Calculated properties

Task: estimate the DFT-r2SCAN result for Ta substituting for Ni at the Σ5 (310)[001] symmetric tilt grain boundary in CsCl-type NiAl (most stable site, one solute atom per 0.78 nm²).
Answer: distance from the Ta solute to the nearest Ni atom 2.65 Å, distance from the Ta solute to the nearest Al atom 2.65 Å, atomic magnetic moment of the Ta solute, Hirshfeld partitioning 0.00 μB and Voronoi cell volume of the Ta solute 15.0 Å³